Computed values

| Crystal | Symmetry | Theory | Average volume per atom [A^3/atom] |
|---|---|---|---|
| Ti5MoSi2 | P-4m2 | GGA-PBEsol | 14.8 |
| TlInF3 | I4/mmm | r²SCAN+SOC | 18.6 |